Computed values

Crystal; Symmetry; Case; Functional; Remark; Result
InGaSe2; -; ultrathin sheet, parallel-stacked bilayer, Se on top of Se; PBE+D3(BJ); -; calculated band gap 1.21 eV
BiSbSTe2; -; ultrathin sheet, double layer, interlayer rotation 180°, Te–Te eclipsed across the interface; HSE06@PBE; doubtful; ionization energy 5.07 eV
ZrSnS4; Cmmm, orthorhombic; -; SCAN; doubtful: it includes the strain energy of another functional's geometry; formation energy -1.00 eV/atom
Na2TaNbO6; R3, rhombohedral; -; DFT (PBEsol); doubtful; hole mass (harmonic mean over directions) 3.384 m_e